DFT results

We ran r2SCAN+D3(BJ) on iridium substituting for germanium in rutile GeO2 (1 in 8) and found that its total magnetic moment per cell is 1 Bohr magnetons and its largest atomic spin magnetic moment is 0.532 Bohr magnetons.
When iridium substituting for zirconium in ZrSiO4 in I4_1/amd, #141 (1 in 6) is calculated with r²SCAN, the total magnetic moment per cell is 1 Bohr magnetons and the largest atomic spin magnetic moment is 0.699 Bohr magnetons.
When gold substituting for tin in Sr3Sn2O7 in Cmcm, #63 (1 in 4) is calculated with DFT-LDA (remark: doubtful), the total magnetic moment per cell is 0.249 Bohr magnetons and the largest atomic spin magnetic moment is 0.100 Bohr magnetons.
We ran GGA-PBEsol on a neutral Ba vacancy in Ba2SrB2O6 in C2/m (33-atom cell) and found that its total magnetic moment per cell is 2 Bohr magnetons and its largest atomic spin magnetic moment is 0.134 Bohr magnetons.
We ran GGA-PBEsol on chromium substituting for germanium in stannite Cu2ZnGeS4 (1 in 5) and found that its total magnetic moment per cell is 2 Bohr magnetons and its largest atomic spin magnetic moment is 1.941 Bohr magnetons.
When phosphorus substituting for sulfur (next to 3 Ba and 3 Pb) in BaPb2S3 in P-3m1, #164 (8.33% P) is calculated with r²SCAN (remark: doubtful: the moment doesn't fit the electron count, so bands are partly filled on this k-mesh), the total magnetic moment per cell is 0.667 Bohr magnetons and the largest atomic spin magnetic moment is 0.169 Bohr magnetons.
When magnesium substituting for titanium (site 1 of 6) in Magnéli phase Ti5O9 (1 in 10) is calculated with HSE12s, the total magnetic moment per cell is 2 Bohr magnetons and the largest atomic spin magnetic moment is 0.610 Bohr magnetons.
We ran GGA-PBEsol on a neutral yttrium vacancy (site 2 of 2) in Y2Sc2GaN5 in R3m, #160 (30-atom cell) (remark: doubtful) and found that its total magnetic moment per cell is 0.971 Bohr magnetons.